DFT results

Pt4Pd3Al in I4/mmm, neutral antisite aluminum on the palladium sublattice (next to 4 Pd and 8 Pt), 32-site supercell by DFT (r2SCAN) → D(E) averaged from about 0.4 eV below to about 0.4 eV above E_F 0.800 states/eV per atom
Fe2Si in P-3m1, substitutional ruthenium on the iron site (next to 8 Fe), 1 out of 24 by MACE-MPA-0 (machine-learned potential) → substitutional energy 1.18 eV
BaZnBiSb(100) slab in I4/mmm, 4.5 Å thin film by hybrid DFT (HSE06) → theoretical band-gap energy 0.72 eV
CaP3(100) slab in C2/m, 7.9 Å thin film by hybrid DFT (HSE06) → ionization potential (IP) 4.31 eV
Hf8Ga2C3N3 in P-3m1, neutral Hf vacancy (next to 3 N), 48-atom cell, from the pure elements by DFT-PBEsol → formation enthalpy 3.34 eV
Co6Pt2Ni in C2/m by PET-OMat-S (machine-learned potential) → G_Hill 90.28 GPa, Young's modulus (Voigt–Reuss–Hill average) 228.4 GPa, Poisson's ratio (Hill) 0.265, v_L (polycrystal) 4.790 km s⁻¹, polycrystalline transverse sound velocity 2.707 km s⁻¹, Debye temperature from elastic wave velocities 391.3 K
RuCuSn4 in Fmmm, substitutional lead on the tin site, 1 out of 16 by DFT (r2SCAN) → D(E) averaged from about 0.4 eV below to about 0.4 eV above E_F 0.373 states/eV per atom
ordered Mo0.75W0.25Se2 in Imm2 by MACE-MPA-0+D3(BJ) (machine-learned potential) → E_form -0.68 eV atom⁻¹
Pt3Ag2(10-11) slab in R-3m, 7.2 Å thin film by DFT (r2SCAN) → WF 5.04 eV
Ag2Cr2SnS6 in C2/m, (010) surface, 10.7 Å film by hybrid DFT (HSE06) (remark: doubtful: it includes the strain energy of another functional's geometry) → surface energy γ 0.54 J/m2
HfTa2TiO8 in Cm, N substituting for O (site 4 of 8), 1 in 24 by DFT-PBEsol (remark: doubtful: the cell isn't fully relaxed) → D(E) averaged from about 0.4 eV below to about 0.4 eV above E_F 0.240 states/eV per atom
Mg5Zn4Al4 in I4/m by hybrid DFT (HSE06) (remark: doubtful: it includes the strain energy of another functional's geometry) → E_form -0.01 eV atom⁻¹
Fr2KAlCl6(110) slab in Fm-3m, 11.2 Å thin film by hybrid DFT (HSE06) → theoretical direct gap E_g,dir 5.137 eV
schreibersite (Fe2NiP), (110) face, 12.5 Å thin film by DFT (r2SCAN) → mean NN distance 2.229 angstrom, separation of the film's two opposite outermost atomic planes 10.82 angstrom, shortest nearest-neighbor distance 2.138 angstrom
LiBaGaP2(100) slab in C2/m, 21.6 Å thin film by r²SCAN+D3(BJ)-ATM → ionization potential (IP) 3.32 eV
Sc4CP2 in Pbam by MACE-MPA-0 (machine-learned potential) (remark: without LO-TO splitting) → highest Γ-point phonon frequency 534 1/cm
Ti3Ir2Ge3 in P-62m, substitutional gallium on the germanium site, 1 out of 9 by MACE-MPA-0 (machine-learned potential) → substitutional energy -0.07 eV
rhombohedral Po, neutral argon interstitial, relative to the pure elements, supercell of 32 atoms by DFT-PBEsol → formation enthalpy 3.13 eV
BaIrNiZn in R3m, substitutional gold on the zinc site, 1 out of 8 by DFT (LDA) (remark: doubtful: it includes the strain energy of another functional's geometry) → substitutional energy 0.28 eV
ordered GaTe0.5Se0.5 in P3m1, two-dimensional (2D) nanosheet, 1 layer thick by PBEsol+D3(BJ) (remark: doubtful) → electron affinity 3.70 eV
ScRu3Sn2(10-10) slab in P-3m1, 3.9 Å thin film by hybrid DFT (HSE06) → D(E) averaged from about 0.2 eV below to about 0.2 eV above E_F 0.577 states/eV per atom
Ca3Ga4Al2 in C2/m by SevenNet-0 (machine-learned potential) → lowest Γ-point phonon frequency excluding acoustic modes (imaginary reported as negative) 56.36 1/cm
NiCuS4, P substituting for S (site 2 of 2) in a sheet, 1 in 24 by r²SCAN+rVV10 → D(E) averaged from about 0.4 eV below to about 0.4 eV above E_F 0.350 states/eV per atom
BeCu2Br4 in I-42m by PET-MAD-S 1.6 (machine-learned potential) → G_Hill 11.67 GPa, Young's modulus (Voigt–Reuss–Hill average) 30.77 GPa, stiffness matrix element C11 37.15 GPa, stiffness matrix element C12 16.97 GPa, stiffness matrix element C13 28.03 GPa, stiffness matrix element C33 44.77 GPa
La12AgAl3 in P4/mmm, neutral lanthanum vacancy defect (site 2 of 5), 32-site supercell by HISS → D(E) averaged from about 0.4 eV below to about 0.4 eV above E_F 1.022 states/eV per atom
ordered LaP0.2As0.8 in Immm by DFT (r2SCAN) (remark: without LO-TO splitting) → highest Γ-point phonon frequency 237 1/cm
SbTeBr in P3m1 by r²SCAN+D3(BJ) (remark: doubtful) → directionally averaged hole effective mass (harmonic mean) 0.700 m₀
CaCdCu4O6 in Pmm2 by DFT-PBEsol → E_form -1.09 eV atom⁻¹
TaS2 in R-3m, substitutional tungsten on the tantalum site, 1 out of 8 by HSE06+D3(BJ) → substitutional energy 2.00 eV
NbRhPt3, film with its surfaces parallel to the (001) planes, thickness ≈ 8 Å, indexed as {110} in the underlying tetragonal cell by DFT-PBEsol → lattice constant a 3.897 angstrom, b-axis lattice constant 19.90 angstrom, mean NN distance 2.636 angstrom, z_max − z_min of the atomic positions 5.712 angstrom
InGaSTe in P-3m1, two-dimensional (2D) nanosheet, 3-layer by HSE06+D3 (remark: doubtful) → ionization potential (IP) 5.40 eV
Mn5Co3 in Cmmm by DFT-PBEsol (remark: doubtful) → D(E) averaged from about 0.4 eV below to about 0.4 eV above E_F 1.236 states/eV per atom, spin polarization near the Fermi level 21.38 %, maximum local spin moment 1.578 μ_B